Computed values

r2SCAN with semicore states predicts that an O atom (bonded to 1 In, 1 Ga and 1 Zn at 1.83 to 2.17 Å) (the higher in coupling of 2 such) in amorphous InGaZnO4 (pristine, quenched model 4) (remark: such values missed their lab check; a learned potential made the glass) has a quadrupole coupling C_Q of ¹⁷O of 5.41 MHz.